DFT results

Task: estimate the r2SCAN result for a neutral Sc antisite on the Au site in ScAu4Zn3 (P4/mmm, #123) (32-atom cell).
Answer: mean outward shift of the defect site's first shell of neighbours -0.012 Å and largest shift of a host atom 0.242 Å

Q: What does HSE06 give for the (10-10) surface of Ti5Co (P63/mmc) (4.7 Å film)?
A: The work function is 4.0 eV.